First-principles data

* cubic tantalum oxide nitride in P2_13, no. 198, (201) face: r2SCAN meta-GGA valence band maximum below the vacuum level 6.40 eV
* SnSe with Na impurities at 10^18.3 cm⁻³, grown at 300 °C under conditions corresponding to 1 on a scale from anion-poor (0) to anion-rich (1): r²SCAN log₁₀(p/cm⁻³) 19.37, acceptor ionization energy E_A 0.00104 eV, supersaturation Δμ -0.275 eV